First-principles data

compound	symmetry	case	functional	remark	result
CuIr2Mg6	P-3m1, No. 164	-	hybrid DFT (HSE06)	-	density of electronic states g(E) within roughly 0.2 eV on either side of the Fermi level 0.363 states/eV per atom
orthorhombic RuB2	-	-	hybrid DFT (HSE06)	-	density of electronic states g(E) within roughly 0.2 eV on either side of the Fermi level 0.124 states/eV per atom
WTa	Fd-3m, No. 227	-	DFT-PBEsol	-	density of electronic states g(E) within roughly 0.2 eV on either side of the Fermi level 0.700 states/eV per atom; mean carrier speed at the Fermi energy 6.843 10⁵ m/s; VRH shear modulus G 86.69 GPa; aggregate Young's modulus Y (VRH) 234.5 GPa; C11 398.9 GPa; C12 198.8 GPa
La2Y2PSbBi2	P2/m	+1.2% biaxial strain in the (100) plane	DFT (r2SCAN)	-	density of electronic states g(E) within roughly 0.2 eV on either side of the Fermi level 0.110 states/eV per atom; energy difference ΔE with respect to the unstrained lattice 2.722 meV/atom; mean biaxial stress (tension positive) 1.145 GPa
HfIr3	Pm-3m	-	rMS-RPBEl	-	density of electronic states g(E) within roughly 0.2 eV on either side of the Fermi level 0.664 states/eV per atom; mean carrier speed at the Fermi energy 5.098 10⁵ m/s
CuInSn	P2/m	on the lattice of AgInSn	hybrid DFT (HSE06)	-	density of electronic states g(E) within roughly 0.2 eV on either side of the Fermi level 0.386 states/eV per atom
AgRuLu2C	P4/mmm, No. 123	keeping the La2RuAgC lattice	DFT-PBEsol	-	density of electronic states g(E) within roughly 0.2 eV on either side of the Fermi level 0.512 states/eV per atom; Drude plasma energy ħω_p averaged over directions 4.143 eV; bare in-plane plasma frequency ω_p,ab 3.288 eV; intraband plasma frequency ω_p (E ∥ c) 5.465 eV; directionally averaged resistivity–mean free path product 15.86 10⁻¹⁶ Ω m²; in-plane ρ_0 × λ (⊥ c) 22.46 10⁻¹⁶ Ω m²
InCuNi2	I4/mmm, No. 139	-	HSE12	-	density of electronic states g(E) within roughly 0.2 eV on either side of the Fermi level 0.215 states/eV per atom; mean carrier speed at the Fermi energy 10.95 10⁵ m/s
AlCu2Pt	Pmm2, No. 25	-	r²SCAN+rVV10	-	density of electronic states g(E) within roughly 0.2 eV on either side of the Fermi level 0.315 states/eV per atom; mean carrier speed at the Fermi energy 7.573 10⁵ m/s; Drude plasma energy ħω_p averaged over directions 6.638 eV; directionally averaged resistivity–mean free path product 9.743 10⁻¹⁶ Ω m²
AuInSb2	Pmm2, No. 25	-	mBEEF	doubtful: the cells may differ in a second way, such as a distortion that only some of them made, so their differences needn't come from the stated change	density of electronic states g(E) within roughly 0.2 eV on either side of the Fermi level 0.407 states/eV per atom; mean carrier speed at the Fermi energy 9.918 10⁵ m/s
InCuAg2	P4/mmm, No. 123	-	r²SCAN-L	-	density of electronic states g(E) within roughly 0.2 eV on either side of the Fermi level 0.289 states/eV per atom; mean carrier speed at the Fermi energy 11.61 10⁵ m/s
CuCo2Nb	Fm-3m, No. 225	-	hybrid DFT (HSE06)	doubtful: a missing or small moment may come from starting with too little spin, or none	density of electronic states g(E) within roughly 0.2 eV on either side of the Fermi level 0.162 states/eV per atom; mean carrier speed at the Fermi energy 3.861 10⁵ m/s; VRH shear modulus G 87.20 GPa; aggregate Young's modulus Y (VRH) 232.1 GPa; C11 286.5 GPa; C12 199.2 GPa
TlZnF6	P-1, No. 2	keeping the HgTlF6 lattice	r²SCAN+D3(BJ)+SOC	-	density of electronic states g(E) within roughly 0.2 eV on either side of the Fermi level 0.556 states/eV per atom
CuLa2Si3	P-6m2, No. 187	-	WC	-	density of electronic states g(E) within roughly 0.2 eV on either side of the Fermi level 0.571 states/eV per atom
Al2ZnLaSi	I4mm, No. 107	-	DFT (r2SCAN)	-	density of electronic states g(E) within roughly 0.2 eV on either side of the Fermi level 0.474 states/eV per atom; Drude plasma energy ħω_p averaged over directions 4.960 eV; bare in-plane plasma frequency ω_p,ab 4.676 eV; intraband plasma frequency ω_p (E ∥ c) 5.483 eV; directionally averaged resistivity–mean free path product 12.99 10⁻¹⁶ Ω m²; in-plane ρ_0 × λ (⊥ c) 15.44 10⁻¹⁶ Ω m²
V3Ta2HfC3	P3m1, No. 156	-	DFT (r2SCAN)	-	density of electronic states g(E) within roughly 0.2 eV on either side of the Fermi level 0.517 states/eV per atom
HgPd7	Fm-3m, No. 225	-	HISS+SOC	-	density of electronic states g(E) within roughly 0.2 eV on either side of the Fermi level 1.053 states/eV per atom
In3AgLa2	P3m1, No. 156	pressure: 1.5 GPa	SCAN	-	density of electronic states g(E) within roughly 0.2 eV on either side of the Fermi level 0.148 states/eV per atom
CaAg2Sn3	P6/mmm	on the lattice of BaAg2Sn3	DFT (r2SCAN)	-	density of electronic states g(E) within roughly 0.2 eV on either side of the Fermi level 0.389 states/eV per atom
Mo2VSiC4	P3m1, No. 156	-	LDA+SOC	-	density of electronic states g(E) within roughly 0.2 eV on either side of the Fermi level 0.428 states/eV per atom
Ti2HfS4Se2	P-3m1, No. 164	-	DFT (LDA)	-	density of electronic states g(E) within roughly 0.2 eV on either side of the Fermi level 0.235 states/eV per atom
WTaSe3S	Pm, No. 6	-	DFT (r2SCAN)	-	density of electronic states g(E) within roughly 0.2 eV on either side of the Fermi level 0.463 states/eV per atom
Mn2V3TaTi4	Amm2, No. 38	+3% [100] uniaxial strain	BEEF-vdW	-	density of electronic states g(E) within roughly 0.2 eV on either side of the Fermi level 1.558 states/eV per atom; energy difference ΔE with respect to the unstrained lattice 6.162 meV/atom; uniaxial normal stress (compression negative) 4.413 GPa
Al4ZrSc	F-43m, No. 216	keeping the ScZrGa4 lattice	hybrid DFT (HSE06)	-	density of electronic states g(E) within roughly 0.2 eV on either side of the Fermi level 0.280 states/eV per atom